[SCAN] HfTi2Si3 (space group C2/c, No. 15) (remark: doubtful: it includes the strain energy of another functional's geometry): ΔHf = -0.77 eV per atom
[DFT (PBEsol)] WAlO4 (space group C2/m): ΔHf = -2.43 eV per atom
[DFT (r2SCAN)] Ba2HfSe4 (space group P2_1/m, No. 11), under +3.38% shear between [100] and [010]: energy difference ΔE with respect to the unstrained lattice = 0.354 meV per atom, shearing stress (τ) = 0.103 GPa
[DFT (r2SCAN)] TiNiAl6 (space group C2/m, No. 12): shortest Ti–X distance (X in the first shell) = 2.723 Å, maximum first-shell Ti–neighbour separation r_max = 2.832 Å